heavily doped InP (F-43m) with 3.12% substitution of P by O ([O] = 6.1×10²⁰ cm⁻³), periodic array of neutral dopants, at the undoped r2SCAN+rVV10 lattice
functional: r²SCAN
remark: not checked against measurements
average relative lattice constant change expected on relaxing the supercell: -0.366 %
dopant-induced linear strain normalized to dopant density: -5.98 Å³
computed bandgap variation arising from impurity-induced lattice strain alone: 0.064 eV

amorphous SiO2 with 4.1 OH per nm², inhibitor layer of isopropanol (bound by iPrOH → C3H7O* + H*, opening a bond of the surface), 1.45 nm² cell
functional: optB88-vdW//r2SCAN+rVV10
remark: r2SCAN+rVV10 missed its lab check on layers' densities and losses; one more molecule would fit; one patch of a glass that a learned potential made; sensitive to the site; the slab has a lower form; this layer may not form
ΔE per molecule added, θ = 0.7 → 1.4 nm⁻²: -1.28 eV
ΔE per molecule added, θ = 1.4 → 2.1 nm⁻²: -0.59 eV

vacuum-separated ZrO<sub>2</sub> (100) slab containing 6 cation planes and constructed from the non-centrosymmetric orthorhombic structure (space group Pca2_1), polar axis c, with 1 NH3 taken up on each face per 26 Å² cell
functional: r2SCAN+rVV10
remark: not checked against measurements
longitudinal surface stress along the 5.06 Å edge of the surface cell (negative if compressive): -1.38 N/m
surface stress τ transverse to the 5.06 Å unit-cell edge (τ > 0 tensile): -1.12 N/m
shear surface stress abs(f<sub>12</sub>) (axis 1 along the 5.06 Å lattice vector): 1.60 N/m

dissociative electron attachment to gas-phase InBr<sub>2</sub>I yielding Br⁻ and InBrI
functional: r2SCAN-D4//ωB97X-D3(BJ)
remark: not checked against measurements
thermochemical threshold E<sub>th</sub>(0 K): -0.23 eV

the CsCl-type RuAl(110) / about 10 Å of melt-quenched TiN / CsCl-type RuAl(110) junction, the lowest in energy of 3 small samples, listed from the bottom up, close-packed rows parallel
functional: RPBE
remark: the same calculation in r2SCAN missed its lab check; a learned potential made the glass
minimum rigid work of separation over all cuts: 3.42 J/m²
work of separation after relaxation at the weakest rigid cleavage plane: 2.00 J/m²
rigid work of separation (between the lower RuAl and the TiN): 3.59 J/m²
rigid work of separation (between the TiN and the upper RuAl): 3.42 J/m²

single Re atom on freestanding 1T-SnS<sub>2</sub> monolayer with two S vacancies at nearest sites on opposite faces
functional: rev-vdW-DF2 on r2SCAN+rVV10 geometries
remark: not checked against measurements; the top is a crossing of two electronic states
trans-sheet penetration energy barrier measured from the as-landed position: 1.66 eV

reaction Si2* → 2 Si* on Si-terminated IrSi(011) (axes b < a < c)
functional: rev-vdW-DF2
remark: this method missed its lab check
energy barrier for the surface reaction from the adsorbed initial state: 0.17 eV

reaction vtms* → Si(CH3)3* + CH2CH* on Cu(111), vtms: vinyltrimethylsilane, SiC5H12
functional: optB88-vdW//rev-vdW-DF2
remark: not checked against measurements
ΔE<sub>rxn</sub> (species adsorbed separately): 0.54 eV

bare CoSi2(111), ending in a Si-Co-Si trilayer, S atom (in FS; bonded to F, and to Si and Co of the surface) of reacted SF4 (split into FS (on Co and Si) and 3 × F (on Si)), coverage 0.91 per nm²
functional: r2SCAN+rVV10
remark: other products may be lower
interatomic distance between bonded S and F atoms: 1.65 Å
adsorbate–substrate bond distance d(S–Si): 2.18 Å
adsorbate–substrate bond distance d(S–Co): 2.18 Å
perpendicular height above the outermost heavy atom of the adsorbate-free substrate: 1.6 Å

beta-gallium(III) oxide, defect pair of interstitial oxygen and interstitial oxygen, charge -1, spin 1/2, about Ci symmetry, nucleus: Ga with 5 O at 1.84 to 1.98 Å, 1.97 Å from the atom with the most spin, mean of 2 alike
functional: PBEsol on HSE06 geometries
remark: this charge is never the stable one; the sign means little, as η is near 1
nuclear quadrupole coupling constant (NQCC) of gallium-69: 21.8 MHz

reaction Ru(Me-amd)2(CO)2* + O* → Ru(Me-amd)(CO)2* + CH3NC(CH3)(O)NCH3* on Ru(10-15), Me-amd: N,N'-dimethylacetamidinate
functional: optB88-vdW//rev-vdW-DF2
remark: this method puts whole depositions too far uphill
ΔE<sub>rxn</sub> (species adsorbed separately): -0.12 eV

rutile TiO2 with 2 Al for Ti and 1 O vacancy in 16 formula units, lowest arrangement found, (100) film at 0% biaxial strain, space group Cm
functional: GGA-PBEsol
remark: not checked against measurements; functionals give different space groups
softest optical mode frequency at Γ (47 atoms per cell, LO-TO splitting not included): 66 1/cm
highest Γ-point optical phonon frequency (47-atom cell, without LO-TO splitting): 883 1/cm